[r2SCAN+rVV10] hydroxylated bixbyite Y2O3(111), with 3.1 bridging OH per nm², etch step *Y + *OH + HCl(g) + H2O(g) → *Y-Cl + H2O(g) + H2O(g) (HCl turning OH into H2O, with H2O as the proton's relay), 1.94 nm² surface cell: length of the new Y-Cl bond in the product = 2.95 Å